| formula | space group | case | theory | remark | result |
|---|---|---|---|---|---|
| V substituting for Ti in amorphous Ti42Si8N50 | - | mean over sites | r²SCAN | not checked against measurements; a learned potential made the glass; other atoms move most in some hops; sites were chosen for an easy hop of the host's atom | vacancy-mediated migration barrier into an adjacent Ti vacancy 1.08 eV; vacancy-mechanism activation energy referenced to Ti self-diffusion, ΔEm − Eb with Eb positive for attraction 0.06 eV |
| wurtzite GaN with Be on 4.17% of the cation sites and Zr on 4.17% of the cation sites | - | stress-free, one quasi-random Ga44Be2Zr2N48 cell | r2SCAN+rVV10 | - | effective CN of N 4.0; average bond length of N 1.943 Å |
| amorphous In-Ga oxide (In:Ga = 1:2) | - | O atom (neighbours Ga at 1.87 Å (which has 4 O), Ga at 1.88 Å (4 O), Ga at 1.97 Å (4 O)), defect-free, quenched sample 8, 1 eV broadening, energy scale calibrated to ZnO's measured peak | LAK with a full core hole on r2SCAN geometries | such values missed their lab check; a learned potential made the glass | O K-edge onset energy (σ = 0.25 Mb) 532.98 eV; center of mass of the O K-edge XAS spectrum between 528 and 548 eV 538.44 eV; O K-edge NEXAFS peak position (1st of 2) 534.8 eV; O K-edge XAS peak position (peak 2 of 2) 546.4 eV |
| gaseous ZnEt(OSiH3) | - | name: ethyl(siloxo)zinc | G0W0@ωB97X-D3(BJ)//ωB97X-D3(BJ) | not checked against measurements | vertical ionization energy from occupied level 2 (counted from the HOMO, degenerate levels as one) 10.7 eV; vertical ionization energy from occupied level 3 (counted from the HOMO, degenerate levels as one) 11.0 eV; vertical ionization energy from occupied level 4 (counted from the HOMO, degenerate levels as one) 12.7 eV; vertical ionization energy from occupied level 5 (counted from the HOMO, degenerate levels as one) 12.9 eV; vertical ionization energy from occupied level 6 (counted from the HOMO, degenerate levels as one) 13.0 eV; vertical ionization energy from occupied level 7 (counted from the HOMO, degenerate levels as one) 13.2 eV |
| O at the Σ9 (114)[1-10] symmetric tilt grain boundary in fcc Rh | - | interstitial, 3.26 solute atoms per nm² | LAK + Landauer transport | the same calculation in r2SCAN missed its lab check on pure metals' clean boundaries; may not be converged | change in specific resistance relative to the clean grain boundary 0.156 fΩ m²; resistance-area product 0.555 fΩ m²; average electron reflection coefficient 57.0 %; Landauer conductance per unit cross-sectional area 1.028 ×10¹⁵ S/m² |
| amorphous SiBCN containing 8 atomic percent hydrogen (modeled as Si28B24N54C8H10) | - | reaction B-C + CH3OH → B-OCH3 + H-C of one molecule with one B-C bond, at one 1.6 Å bond picked as typical, with the attacked B bonded to 2 N and 1 C, and the leaving C to 4 B at angles of 108°, 118° and 119° to the bond | r2SCAN+rVV10 | not checked against measurements; the glass is a bond-switching model; this glass's gap and easiest reactions may be those of defects | E(pre-reaction complex) − E(empty glass) − E(free molecule) -0.87 eV |
| O vacancy near the amorphous La2O3/amorphous HfO2 interface | - | 1.2 Å into the amorphous HfO2 from interface 2, at a site bonded to 3 Hf + 1 La | TASK | one site in one model; a metastable level in HSE06; the glass itself may hold the carrier; a lower structure may be missing; the same calculation in HSE06 missed its lab check | Fermi level above the amorphous La2O3 VBM at which charge states +2 and +1 have equal formation energy 4.01 eV |
| non-crystalline Ga-Zn oxide of metal composition Ga:Zn = 1:1 | - | hydroxyl's O at interstitial H (charge +1) | r2SCAN with half a core hole | such values missed their lab check; a learned potential made the glass; some sites include a lasting rearrangement of the glass | site-averaged oxygen K-edge X-ray absorption centroid shift (32 sites, each referenced to the same atom without the defect) 1.30 eV; shift in the center of gravity of the O K-edge absorption spectrum relative to the same atom in the defect-free structure, lowest value among 32 sites 0.91 eV; highest value over 32 sites of the oxygen K-edge X-ray absorption centroid shift, referenced to the same atom without the defect 1.87 eV; variability (1 SD) of the shift in the intensity-weighted mean energy of the O K-edge absorption across 32 sites 0.23 eV; O K-edge XANES centre-of-gravity shift relative to the defect-free host at the same atom, averaged over the 6 sites coordinated by 2 Ga 1.41 eV; ⟨ΔE_centroid⟩ (O K-edge XAS, same atom with defect minus without, mean over the 12 sites bonded to 1 Ga and 1 Zn) 1.27 eV |
| Zn on Hf's site near the interface of amorphous HfO2 on amorphous InGa3Zn2O8 | - | 1.7 Å into the amorphous HfO2 from interface 1, at a site bonded to 6 O | HSE06 | one site in one model | total spin magnetic moment (q = 0) 0.00 μB; Zn–O bond length, the shortest bond of the Zn atom, in charge state 0 1.977 Å; atomic charge of Zn in the intrinsic atomic orbital basis, charge state 0 1.51 e |
| Cu | Fm-3m | Ni-C pair (Ni on Cu's site and interstitial C), 108-site supercell, 1.78 Å apart, sharing 4 host neighbours, C beside 5 Cu | r²SCAN | not checked against measurements | binding energy Eb (positive values indicate an attractive interaction) 0.527 eV |
| Br at the Σ3 (111)[1-10] symmetric tilt grain boundary in bcc Mo | - | most stable interstitial site, one solute atom per 0.69 nm² | r²SCAN | this method missed its lab check | segregation energy relative to a substitutional site in bulk Mo (negative = favorable segregation) -0.76 eV |
| α-cristobalite SiO2(101) with 4.9 single silanols per nm², after adding 2.5 HF per nm² | - | one impact of a neutral 25 eV Ar atom, incident along the normal, on a line that passes 1.30 Å from O 1.1 Å below the top and 0.26 Å from Si 2.1 Å below the top, slab at 0 K, depths below the host's highest atom, negative above it | r2SCAN molecular dynamics | one trajectory, not a mean | projectile kinetic energy Ek at time 1.2 fs 25.01 eV; projectile kinetic energy Ek at time 7.1 fs 24.95 eV; projectile kinetic energy Ek at time 13 fs 24.81 eV; projectile kinetic energy Ek at time 18.9 fs 24.56 eV; projectile kinetic energy Ek at time 24.9 fs 23.90 eV; projectile kinetic energy Ek at time 30.9 fs 20.54 eV |